First-principles data

Co<sub>2</sub>TiSi<sub>2</sub> (I4/mmm, #139), on the lattice of Co2HfSi2 / AM05 / density of states within about 0.2 eV of the Fermi energy 0.609 states/eV per atom
IrCuZnAl (I-4m2) / DFT (LDA) / density of states within about 0.2 eV of the Fermi energy 0.298 states/eV per atom / Fermi velocity averaged over the Fermi surface 7.467 10⁵ m/s
IrNiCu (P3m1, #156) / PBEsol+SOC / density of states within about 0.2 eV of the Fermi energy 1.191 states/eV per atom / largest local spin magnetic moment μ<sub>spin</sub> 0.434 μ_B / maximum absolute m<sub>orb</sub> over all atomic sites 0.048 μ_B
Cs<sub>2</sub>WOCl<sub>5</sub> (I4mm, #107) / HSEsol / density of states within about 0.2 eV of the Fermi energy 0.426 states/eV per atom
FePd (I4<sub>1</sub>/amd, #141), +1% biaxial strain in the (001) plane / OFR2 / density of states within about 0.2 eV of the Fermi energy 0.929 states/eV per atom / Fermi velocity averaged over the Fermi surface 3.085 10⁵ m/s / near-E<sub>F</sub> spin polarization -71.26 % / largest local spin magnetic moment μ<sub>spin</sub> 2.995 μ_B / energy difference ΔE with respect to the unstrained lattice 1.600 meV per atom / average of the two in-plane principal stresses (tension taken as positive) 2.102 GPa [measured: unstrained FePd (P4/mmm): ordered moment = 2.9 μB (for Fe, neutron diffraction)]
2H-NbSe2 (P63/mmc) / optB88-vdW / density of states within about 0.2 eV of the Fermi energy 0.997 states/eV per atom
ordered Ti<sub>0.75</sub>Zr<sub>0.25</sub> (P-6m2, #187) / HISS+SOC / density of states within about 0.2 eV of the Fermi energy 0.494 states/eV per atom / Fermi velocity averaged over the Fermi surface 4.308 10⁵ m/s
C<sub>3</sub>Si<sub>5</sub> (R3m, #160) / SCAN / density of states within about 0.2 eV of the Fermi energy 0.144 states/eV per atom
HfPbS<sub>3</sub>Te (P3m1, #156), on the lattice of HfSnS3Te / DFT (r2SCAN) / density of states within about 0.2 eV of the Fermi energy 0.469 states/eV per atom
CaGa<sub>2</sub>Si<sub>2</sub> (P-3m1, #164), on the lattice of LaGa2Si2 / DFT (r2SCAN) / density of states within about 0.2 eV of the Fermi energy 0.277 states/eV per atom / intraband plasma frequency ω<sub>p</sub> (isotropic average) 3.638 eV / unscreened plasma energy in the basal plane 3.996 eV / intraband plasma energy for polarisation parallel to the c axis 2.786 eV / orientationally averaged ρλ figure of merit 25.13 10⁻¹⁶ Ω m² / basal-plane resistivity scaling figure of merit (ρ<sub>0λ</sub>) 21.09 10⁻¹⁶ Ω m²
TaIr<sub>2</sub>Ga (I4/mmm, #139) / WC / density of states within about 0.2 eV of the Fermi energy 0.289 states/eV per atom / Fermi velocity averaged over the Fermi surface 3.968 10⁵ m/s
LaHfPd<sub>2</sub> (P4/mmm, #123) / DFT-PBEsol / density of states within about 0.2 eV of the Fermi energy 0.918 states/eV per atom / intraband plasma frequency ω<sub>p</sub> (isotropic average) 5.068 eV / unscreened plasma energy in the basal plane 5.479 eV / intraband plasma energy for polarisation parallel to the c axis 4.124 eV / orientationally averaged ρλ figure of merit 9.824 10⁻¹⁶ Ω m² / basal-plane resistivity scaling figure of merit (ρ<sub>0λ</sub>) 8.742 10⁻¹⁶ Ω m²
Mo4AuC2As (P-6m2), on the lattice of Ta4AuC2As / SCAN / density of states within about 0.2 eV of the Fermi energy 0.608 states/eV per atom
Zr<sub>2</sub>NbMo<sub>5</sub> (C2/m, #12) / r²SCAN+SOC / density of states within about 0.2 eV of the Fermi energy 0.855 states/eV per atom
Nb<sub>2</sub>WTiC<sub>4</sub> (P3m1, #156) / DFT (LDA) / density of states within about 0.2 eV of the Fermi energy 0.660 states/eV per atom
ScPdSn (F-43m, #216), on the lattice of ScNiSn / MS2 / density of states within about 0.2 eV of the Fermi energy 0.829 states/eV per atom / Fermi velocity averaged over the Fermi surface 3.765 10⁵ m/s